Crystal	Symmetry	Method	Remark	Ti3Fe5RuSi3–Ti3Fe5RuGe3 mixing energy (Imm2 endmembers as reference) [meV atom⁻¹]
RuFe5Ti3Si2Ge	Cm, monoclinic	WC	doubtful: it includes the strain energy of another functional's geometry	-0.348